When MnPtFe₆ in P6̄m2, No. 187 is calculated with DFT-PBEsol (remark: doubtful; without LO-TO splitting), the ω_max(Γ) is 314 cm⁻¹.
When LiIrS₂ in P3̄m1, No. 164 is calculated with WC (remark: doubtful), the average electron effective mass is 0.42 m0.
When Fe₆Pt₅Ni in Immm, No. 71 is calculated with DFT-r2SCAN, the calculated band gap is 0.0 eV.
We ran DFT (LDA) on BeAu₂GeSe₄ in Ama2, No. 40 and found that its calculated band gap is 0.0 eV.